r2SCAN run on Zr3Mg5 (space group P4/mmm) finished: orbital-resolved DOS at EF for Zr 4d (eV⁻¹ per Zr atom) = 0.73
r2SCAN run on SnCdLaH (space group P4/nmm) finished: orbital-resolved DOS at EF for La 5d (eV⁻¹ per La atom) = 0.097, orbital-resolved DOS at EF for La 4f (eV⁻¹ per La atom) = 0.038, orbital-resolved DOS at EF for Cd 4d (eV⁻¹ per Cd atom) = 0.003, orbital-resolved DOS at EF for Sn 5s (eV⁻¹ per Sn atom) = 0.003, orbital-resolved DOS at EF for Sn 5p (eV⁻¹ per Sn atom) = 0.091, orbital-resolved DOS at EF for H 1s (eV⁻¹ per H atom) = 0.005
r2SCAN run on Ni2ThP2 (space group Pnma) finished: orbital-resolved DOS at EF for Th 6d (eV⁻¹ per Th atom) = 0.27, orbital-resolved DOS at EF for Th 5f (eV⁻¹ per Th atom) = 0.29, orbital-resolved DOS at EF for Ni 3d (eV⁻¹ per Ni atom) = 0.53, orbital-resolved DOS at EF for P 3p (eV⁻¹ per P atom) = 0.32
r2SCAN run on Mo9Ni7P6 (space group P-1) finished: orbital-resolved DOS at EF for Mo 4d (eV⁻¹ per Mo atom) = 1.02, orbital-resolved DOS at EF for Ni 3d (eV⁻¹ per Ni atom) = 0.55, orbital-resolved DOS at EF for P 3p (eV⁻¹ per P atom) = 0.094
r2SCAN run on CoLuC (space group P42/mmc) finished: orbital-resolved DOS at EF for Lu 5d (eV⁻¹ per Lu atom) = 0.11, orbital-resolved DOS at EF for Lu 4f (eV⁻¹ per Lu atom) = 0.003, orbital-resolved DOS at EF for Co 3d (eV⁻¹ per Co atom) = 0.75, orbital-resolved DOS at EF for C 2p (eV⁻¹ per C atom) = 0.11
r2SCAN run on Sc8Se (space group P-62m) finished: orbital-resolved DOS at EF for Sc 3d (eV⁻¹ per Sc atom) = 1.09, orbital-resolved DOS at EF for Se 4p (eV⁻¹ per Se atom) = 0.057
r2SCAN run on RuSrSi (space group P4/nmm) finished: orbital-resolved DOS at EF for Sr 4d (eV⁻¹ per Sr atom) = 0.22, orbital-resolved DOS at EF for Ru 4d (eV⁻¹ per Ru atom) = 0.31, orbital-resolved DOS at EF for Si 3p (eV⁻¹ per Si atom) = 0.22
r2SCAN run on Os2GdLaP2O2 (space group P4mm) finished: orbital-resolved DOS at EF for O 2p (eV⁻¹ per O atom) = 0.012
r2SCAN run on VRh6Sn (space group P4/mmm) finished: orbital-resolved DOS at EF for V 3d (eV⁻¹ per V atom) = 0.58, orbital-resolved DOS at EF for Rh 4d (eV⁻¹ per Rh atom) = 0.56, orbital-resolved DOS at EF for Sn 5s (eV⁻¹ per Sn atom) = 0.030, orbital-resolved DOS at EF for Sn 5p (eV⁻¹ per Sn atom) = 0.12
r2SCAN run on Ag5AsSe6 (space group C2/m) finished: orbital-resolved DOS at EF for Ag 4d (eV⁻¹ per Ag atom) = 0.23, orbital-resolved DOS at EF for As 4s (eV⁻¹ per As atom) = 0.22, orbital-resolved DOS at EF for As 4p (eV⁻¹ per As atom) = 0.10, orbital-resolved DOS at EF for Se 4p (eV⁻¹ per Se atom) = 0.73
r2SCAN run on GaZnPd2Sc4 (space group R-3m) finished: orbital-resolved DOS at EF for Sc 3d (eV⁻¹ per Sc atom) = 0.70, orbital-resolved DOS at EF for Pd 4d (eV⁻¹ per Pd atom) = 0.24, orbital-resolved DOS at EF for Zn 3d (eV⁻¹ per Zn atom) = 0.010, orbital-resolved DOS at EF for Ga 4s (eV⁻¹ per Ga atom) = 0.027, orbital-resolved DOS at EF for Ga 4p (eV⁻¹ per Ga atom) = 0.42
r2SCAN run on Ga2Ba3Ge2 (space group C2/m) finished: orbital-resolved DOS at EF for Ba 5d (eV⁻¹ per Ba atom) = 0.51, orbital-resolved DOS at EF for Ga 4s (eV⁻¹ per Ga atom) = 0.069, orbital-resolved DOS at EF for Ga 4p (eV⁻¹ per Ga atom) = 0.47, orbital-resolved DOS at EF for Ge 4s (eV⁻¹ per Ge atom) = 0.021, orbital-resolved DOS at EF for Ge 4p (eV⁻¹ per Ge atom) = 0.39